crystal & space group & system & method & remark & result \\
\hline
C & Fd$\bar{3}$m & substitutional Cl dopant (Cl$_\text{C}$), charge +2, spin 1/2, about C3v symmetry, nucleus: Cl with 4 C at 1.73 to 2.05 Å, part of the defect, 2.05 Å from the atom with the most spin & DD-PBE0 on HSE06 geometries & - & eQV_zz/h for ³⁵Cl 57.7 MHz; Voronoi spin population of the atom 0.187 electrons \\
GaInO$_{4}$Zn & P2/m & Os atom occupying a Ga lattice site (Os$_\text{Ga}$), Ga and Zn ordered in rows, charge +2, spin 1/2, about Cs symmetry, nucleus: Zn with 4 O at 1.92 to 2.05 Å, 3.26 Å from the atom with the most spin, mean of 2 alike & HSE & - & C$_{Q}$(⁶⁷Zn) 13.7 MHz; asymmetry of the EFG tensor 0.62; Voronoi spin population of the atom 0.004 electrons; spin-up minus spin-down s occupation in the atom's PAW sphere 0.002 electrons; net p-electron spin within the atom's projector augmented-wave sphere 0.002 electrons; N$_{d}$↑ − N$_{d}$↓ in the atom's PAW sphere 0.001 electrons \\
S-doped (11$\bar{2}$1)[1$\bar{1}$00] symmetric tilt grain boundary in hcp Ru & - & substituting for Ru, 4.77 solute atoms per nm² & LAK + Landauer transport & the same calculation in r2SCAN missed its lab check on pure metals' clean boundaries; may not be converged & additional specific resistance due to the solute 0.437 fΩ m²; area-normalized resistance 0.835 fΩ m²; ⟨R⟩, average electron reflection probability 56.8 %; Landauer–Büttiker conductance per unit area 0.6802 ×10¹⁵ S/m² \\
Si$_{2}$Ti & Fddd & Ta atom occupying a Si lattice site (Ta$_\text{Si}$), rich limits set by the pure elements or spontaneous vacancies, ignoring other compounds & r²SCAN & not checked against measurements & heat of solution of bulk tantalum at the Ti-rich limit 0.71 eV; heat of solution of bulk tantalum at the Si-rich limit 1.50 eV \\
wurtzite ZnO with Cd on 25% of the cation sites & - & (0001) film at -1% biaxial strain, one quasi-random Zn36Cd12O48 cell & r²SCAN+rVV10 & - & mean Bader charge on Zn atoms 1.29 e; mean Bader charge on Cd atoms 1.21 e; mean Bader charge on O atoms -1.27 e \\
reaction Ti(CH3CH(CH3)O)2* → Ti(CH3CH(CH3)O)* + CH3CH(CH3)O* on Al-terminated γ-TiAl(110) & - & - & harmonic transition-state theory on RPBE//rev-vdW-DF2 & may include the slab's own magnetism & log10 k$_{f}$(200 °C) in s⁻¹ 0.8; log10 k$_{f}$(300 °C) in s⁻¹ 3.0; log10 k$_{f}$(400 °C) in s⁻¹ 4.5; log10 k$_{b}$ (s⁻¹ per site, unit coverages) at 300 °C 9.8 \\
tetragonal P42/nmc Hf$_{0.5}$Zr$_{0.5}$O$_{2}$ with Ga and Nb substituting 12.5% and 12.5% of the cations, respectively & - & stress-free, one quasi-random Hf12Zr12Ga4Nb4O64 cell & HSE & not checked against measurements; the tetragonal cell is distorted, and is tetragonal only on average & short lattice constant of the pseudocubic cell 5.020 Å; median of the three pseudocubic lattice parameters 5.032 Å; largest pseudocubic lattice parameter 5.311 Å \\
cyclo[CH(SiI$_{2}$)CHCHCHCH](ad) → C5H5(ad) + SiI$_{2}$(ad) step on the Si termination of hexagonal MoSi$_{2}$(10$\bar{1}$1) & - & - & r²SCAN+rVV10//rev-vdW-DF2 & the same calculation in rev-vdW-DF2 missed its lab check; the surface itself rearranges & forward activation barrier from the adsorbed reactant 1.00 eV \\
2H-MoS$_{2}$ & - & Re atom occupying a Mo lattice site (Re$_\text{Mo}$) & DD-RSH-CAM & spin-orbit coupling matters here, and is left out; less sure for a partly filled d or f shell & trap level E$_{t}$ − E$_{v}$ (0/+) 0.93 eV; trap depth E$_{c}$ − E$_{t}$ (0/+) 0.54 eV \\
SiTi & Pnma & interstitial C (C$_\text{i}$), most stable site, C taken from diamond & r²SCAN+rVV10 on rescaled r²SCAN geometries & not checked against measurements & solution energy E$_{sol}$ excluding zero-point energy 1.66 eV \\
wurtzite OZn & - & S–Na defect pair (S$_\text{O}$–Na$_\text{Zn}$), charge +3 & r²SCAN & - & mean Bader charge per atom for 2 O atoms lying 1.5 Å from the defect center -1.25 e; Bader charge on a single O atom at 2.5 Å from the defect centre -1.28 e; Bader charge on a single Zn atom at 3.1 Å from the defect centre 1.19 e; Bader charge on a single Zn atom at 3.3 Å from the defect centre 1.22 e; Bader charge on a single O atom at 3.3 Å from the defect centre -1.26 e; Bader charge on a single Zn atom at 3.4 Å from the defect centre 1.22 e \\
Si$_{0.5}$Ge$_{0.5}$(100)-(2×1):H (one H per dimer atom) & - & etch step (*GeH)(*Si)2SiF + HF(g) → (*GeH)(*Si)SiF2 + *SiH (HF breaking the Si-Si back bond), at the Si that starts bonded to F at 1.62, Si at 2.35, Si at 2.36 and Ge at 2.46 Å, whose 2.36 Å bond breaks, 1.22 nm² cell & HSE06-D3(BJ)//r²SCAN+rVV10 with a ωB97M-V cluster correction & not checked against measurements; one random arrangement of the alloy & ΔE$_{ads}$ prior to reaction (< 0 when bound) -0.36 eV; product energy relative to the separated reactants -0.98 eV \\
gaseous Ir(OMe)3 & - & name: trimethoxoiridium & B2GP-PLYP-D3(BJ)//ωB97X-D3(BJ) & not checked against measurements & vertical IE 7.94 eV; ionization energy (adiabatic) 7.66 eV; electron affinity at the fixed neutral geometry 0.09 eV; adiabatic electron affinity (AEA) 1.01 eV; negative-ion vertical detachment energy 2.03 eV \\
perovskite SrTiO3 with 6 Y for Sr and 6 Al for Ti in 8 formula units & - & one quasi-random cell, stress-free, space group Pm, pseudocubic axes a ≤ b ≤ c, single domain at 0 K and fixed strain & GGA-PBEsol & not checked against measurements; omits the quantum motion that keeps real SrTiO3 non-polar & dielectric constant along a between fields of ±1 MV/cm 27.1; dielectric polarisation induced along a by a 1 MV cm⁻¹ field 2.31 μC/cm²; stored energy density at 1 MV/cm along a 1.15 J/cm³ \\
adsorbate-free W(110) surface & - & ordered monolayer of the phosphonic acid C10H6F17O3P (R-PO(OH)2 → RPO3* + H2, R = 1H,1H,2H,2H-perfluorodecyl) & rev-vdW-DF2 & this kind of calculation missed its lab check & grafting density σ with minimum energy per molecule (σ = 2.36, 2.83 or 3.54) 3.54 molecules/nm² \\
gas-phase reaction SiH2(NMe2)2 + H2O → SiH(NMe2)2(OH) + H2 & - & - & transition-state theory on ωB97M(2)//PBE0-D3(BJ) & not checked against measurements; the barrier from the reactants' complex may be much higher & log10 k$_{eff}$ (s⁻¹) per molecule at 100 Pa co-reactant pressure and 200 °C -11.9; log10 k$_{eff}$ (s⁻¹) per molecule at 100 Pa co-reactant pressure and 300 °C -9.5; log10 k$_{eff}$ (s⁻¹) per molecule at 100 Pa co-reactant pressure and 400 °C -7.8 \\